Calculated properties

Calculations on In<sub>3</sub>P<sub>2</sub>As (I-4m2, no. 119) with GGA-PBE (remark: doubtful: the gap is so narrow that the bands may be crossed or inverted) yield a calculated bandgap energy of 0.1 eV.

With GGA-PBE, we obtain for Sn<sub>2</sub>PtS<sub>5</sub>Se (Cm, no. 8) (remark: doubtful: it includes the strain energy of another functional's geometry) an E<sub>f</sub> of -0.4 eV/atom.

Calculations on Bi<sub>2</sub>RuFeO<sub>6</sub> (R3, no. 146) with GGA-PBE yield a mean atomic volume of 13 Å3/atom.

With GGA-PBEsol, we obtain for rhombohedral Na2TiMoO6 (R3, no. 146) (+1.5% equibiaxial strain in (0001)) a unit-cell edge length a of 5.476 Å, a unit-cell edge length c of 13.29 Å, a density ρ of 4.127 g/cm^3, an average distance from each atom to its closest neighbor of 1.953 Å, a distance from sodium to the closest atom in its first coordination shell of 2.466 Å and a maximum first-shell Na–neighbour separation r<sub>max</sub> of 2.556 Å.